Calculated properties

At the r2SCAN level, DyAgSi [P-62m] shows a plasma frequency ωp of 1.42 eV, a Fermi-surface rms average of vF of 3.45 ×10⁵ m/s, an electrical resistivity times electron MFP of 91.6 ×10⁻¹⁶ Ω m², a ħω_p,min of 1.12 eV, a maximum plasma energy ħω_p of 1.88 eV and a best-axis ρλ of 60.8 ×10⁻¹⁶ Ω m².